At the HSE06 level, a (10-11) slab of Cd1 Na4 P2 (R-3m) (outermost layer Na, subsurface Na and P, from the bulk band edges) shows a CBM depth below vacuum of 1.6 eV. According to HSE06, a pair made of magnesium replacing indium and nitrogen replacing oxygen in cubic indium oxide (remark: at or just beyond a band edge in HSE06) has a trap level E_t − E_v (-2/-1) of 2.63 eV and a trap depth E_c − E_t (-2/-1) of -0.03 eV. According to r2SCAN, a (110) slab of Ti3P-type Ta3Si (outermost layer Ta, subsurface Ta and TaSi) has a work function φ of 3.8 eV. At the HSE06 level, a selenium vacancy in Ag1 In3 P2 Se2 (P-4m2) shows a trap level E_t − E_v (0/+2) of 0.32 eV, a trap depth E_c − E_t (0/+2) of 0.62 eV, a trap level E_t − E_v (-1/0) of 0.91 eV and a trap depth E_c − E_t (-1/0) of 0.03 eV. According to r2SCAN with HSE06 band edges, nitrogen replacing oxygen in fresnoite (Ba2TiSi2O8) (site 2b at 0.5 0 0.37, in the growth that favours it most) has a defect formation energy at mid-gap of 1.77 eV. At the r2SCAN level, a (102) slab of ordered Hf0.5Zr0.5O2 (P-4m2) (outermost layer half a layer of O, subsurface half a layer of O and Hf, from the bulk band edges) shows an ionization energy of 8.3 eV. According to r2SCAN with HSE06 band edges, arsenic replacing phosphorus in beta-zinc diphosphide (P21/c) (site 4e at 0.38 0.57 0.72, in the growth that favours it most) has a defect formation energy at mid-gap of 0.07 eV. According to r2SCAN, the (110) surface of Ti6Ni7Al16 (Fm-3m) (ending in Ti2Al2 over 2 Al and, on the other side, ending in Ti2Ni3Al8 over Ti2Al2) has a surface energy γ̄ (mean of top and bottom surfaces) of 1.93 J/m^2 and a mean direction-averaged surface stress (tensile positive) of 2.4 N/m. At the r2SCAN level, Fe1 P1 V1 (Pnma) shows a volume per atom of 11 Å3/atom. At the HSE06 level, a (10-1) slab of monoclinic Sr2MnMoO6 (outermost layer O, subsurface O and O, from the bulk band edges) shows an ionization energy of 5.8 eV. At the r2SCAN level, a (100) slab of La1 Pt2 Sr1 (Amm2) (outermost layer half a layer of SrPt, subsurface LaPt) shows a surface energy per unit area of 1.0 J/m^2. At the HSE06 level, Ba1 P2 Sn2 (R-3m) shows a computed monolayer energy gap of 1.28 eV. According to r2SCAN, a pair made of fluorine replacing oxygen and potassium replacing tin in alpha-tin monoxide has a lowest energy found at a separation of 4.24 Å relative to the nearest-neighbor pair (charge state 0) of 0.41 eV and a lowest energy found at a separation of 4.41 Å relative to the nearest-neighbor pair (charge state 0) of 0.24 eV. At the r2SCAN with HSE06 band edges level, a calcium vacancy in Ca1 O2 Zn1 (Pna21) shows a N_unpaired (q = +3) of 1, a N_unpaired (q = +1) of 1, a N_unpaired (q = 0) of 0.00, a N_unpaired (q = -1) of 1 and a N_unpaired (q = -2) of 0.00. At the HSE06 level, a (212) slab of Li6 Nb2 O7 (P-1) (outermost layer Li, subsurface LiNbO, from the bulk band edges) shows an ionization energy of 3.1 eV. According to r2SCAN, the (010) surface of SrPdIn4 (Cmcm) (ending in In over Sr) has a work function φ of 3.6 eV.